First-principles data

Compound  Space group  System  Method  Remark  Result
Ba2CaTeO6  Fm-3m  at 3 GPa  GGA-PBE  -  m_e* 0.48 mₑ
orthorhombic NbW  Cmmm  -  RPBE  doubtful: it includes the strain energy of another functional's geometry  energy relative to the P21/m phase 0.97 meV/atom